Simulation summary

Formula	Space group	System	Theory	Remark	Fermi-contact hyperfine coupling a for silicon-29 [MHz]	Silicon-29 dipolar hyperfine coupling constant (A∥ − A_iso)/2 [MHz]
3C-SiC	F-43m	Pt on Si's site, 3C polytype, charge 0, spin 1, about Cs symmetry, nucleus: Si with 4 C at 1.84 to 1.88 Å, 3.13 Å from the atom with the most spin	r²SCAN on HSE06 geometries	the ground state is unsure; the isotropic part lacks core polarization	3.83	0.22